First-principles data

[r2SCAN] Mg₁₁Ir₄In₉ in No. 65, 193Ir Mössbauer spectrum: Ir quadrupole splitting = -0.53 mm/s, electric field gradient Vzz at Ir = -3.44 ×10²¹ V/m², η of the EFG at Ir = 0.15